{"compound": "Ti3MoC4", "space_group": "I4/mmm", "method": "rVV10", "density of states N(E) averaged over approximately E_F ± 0.2 eV [states/eV per atom]": 0.307}